| Compound | Case | Method | Remark | Result |
|---|---|---|---|---|
| fcc Ir Σ7 (321)[-111] symmetrical tilt boundary containing Zn | one segregated atom for every 0.83 nm² of boundary | r2SCAN meta-GGA | only its sign was checked against measurements | Rice-Wang change in cleavage work per impurity atom (negative when embrittling), impurity at its minimum-energy site on either cleaved surface -1.38 eV; areal change in separation energy caused by the solute, for the most favorable site on either fracture surface -0.27 J/m² |
| migration of oxygen in the plane of the coincidence interface between Al(111) and the Ti-terminated (111) face of TiN | 13:12 coincidence cell, rotation angle 16.1°, TiN strained by -1.7% and -1.7% | RPBE | the same calculation in r2SCAN missed its lab check; an idealized interface | substitutional oxygen energy relative to the most stable oxygen state there 0.34 eV; E(O_i) − E(most stable O state there) 0.00 eV |